Simulation summary

linear response in r²SCAN gives Fe7Ru2Si9 (space group P-3m1) (spin-orbit: if heavy) a r2SCAN electron-phonon coupling constant λ including any spin-orbit correction of 0.10.